{"formula": "a single Cu adatom on Ta(110) with Ge in a quarter of its top layer", "xc": "DFT-PBEsol", "remark": "not checked against measurements; the clean slab's structure differs between functionals; the added element's arrangement is assumed", "activation energy for adatom hopping along the easiest direction [eV]": 0.512, "surface exchange barrier [eV]": 0.452}
{"formula": "the reaction Mo(C6H6)(NH3)* → Mo(C6H6)(NH2)* + H* on Mo/N-terminated β-Mo2N(001)", "xc": "harmonic transition-state theory on optB88-vdW//rev-vdW-DF2", "remark": "the same calculation in rev-vdW-DF2 missed its lab check on barriers; close to its periodic image, so may depend on the cell's size", "log10(k1/s⁻¹), forward step, T = 200 °C": 3.7, "log10(k1/s⁻¹), forward step, T = 300 °C": 5.1, "log10(k1/s⁻¹), forward step, T = 400 °C": 6.2}